Simulation summary

crystal & space group & case & functional & frequency ω at which the normalized cumulative κ$_L$ reaches 50% [cm^-1] & frequency ω at which the normalized cumulative κ$_L$ reaches 90% [cm^-1] \\
\hline
cubic Ba$_2$CuTaO$_6$ & Fm$\bar{3}$m & at 600 K & r2SCAN meta-GGA & 73 & 320 \\
rhombohedral YZnAsO & R$\bar{3}$m & at 600 K & r2SCAN meta-GGA & 53 & 131 \\
Al2SeS2 & C2/m & at 600 K & r²SCAN+rVV10 & 89 & 202 \\
Ca2LaNbO6 & R3 & at 600 K & r2SCAN meta-GGA & 48 & 184 \\
orthorhombic SrZn$_2$Ti$_2$O$_7$ & Imm2 & at 600 K & r2SCAN meta-GGA & 62 & 319 \\
wurtzite InP & - & at 600 K & r²SCAN+rVV10 & 47 & 99 \\
BaNb8O14 & Pbam & at 600 K & r2SCAN meta-GGA & 60 & 184 \\
pyrochlore Nd$_2$Tc$_2$O$_7$ & - & at 300 K & r2SCAN meta-GGA & 54 & 181 \\